{"formula": "orthorhombic ordered Mg0.5Hg0.5Se0.5Te0.5", "sg": "Pmm2, #25", "xc": "GGA-PBE", "elastic Debye temperature [K]": 163.6}
{"formula": "cubic Fe2TaTi", "sg": "Fm-3m, #225", "xc": "GGA-PBEsol", "elastic Debye temperature [K]": 385.1}
{"formula": "trigonal ZnHgCdS3", "sg": "P3m1, #156", "xc": "GGA-PBEsol", "elastic Debye temperature [K]": 220.8}
{"formula": "B2 AgMg", "sg": "Pm-3m, #221", "xc": "GGA-PBEsol", "elastic Debye temperature [K]": 285.5}
{"formula": "Ge3Si3N8", "sg": "R3", "xc": "GGA-PBEsol", "elastic Debye temperature [K]": 769.3}
{"formula": "orthorhombic Al3PAs2", "sg": "Imm2, #44", "xc": "MACE-MPA-0 (machine-learned potential)", "elastic Debye temperature [K]": 409.9}
{"formula": "trigonal ordered Ga0.5Al0.5N", "sg": "P3m1, #156", "xc": "PW91", "elastic Debye temperature [K]": 717.9}
{"formula": "orthorhombic ordered GaP0.5As0.25Sb0.25", "sg": "Pmm2, #25", "xc": "GFN1-xTB (tight binding)", "elastic Debye temperature [K]": 300.3}
{"formula": "trigonal ordered Mg2Ge0.5Si0.5O4", "sg": "P3m1, #156", "xc": "GGA-PBEsol", "elastic Debye temperature [K]": 641.1}
{"formula": "cubic RuVSi", "sg": "F-43m, #216", "xc": "GGA-PBEsol", "elastic Debye temperature [K]": 330.1}
{"formula": "hexagonal CdPd", "sg": "P-6m2, #187", "case": "keeping the AgCd lattice", "xc": "r²SCAN", "elastic Debye temperature [K]": 194.5}
{"formula": "trigonal HfCuN2", "sg": "P3m1, #156", "xc": "GGA-PBE", "elastic Debye temperature [K]": 384.8}